Calculated properties

w-Al₀.₆₇Sc₀.₃₃N:Ga with Ga at 16.7% of cation sites, (0001) film, +2% epitaxial strain, one Al₂₄Sc₁₆Ga₈N₄₈ SQS supercell
functional: DFT (PBEsol)
remark: not checked against measurements
open-circuit longitudinal sound velocity along the c axis: 7.72 km s⁻¹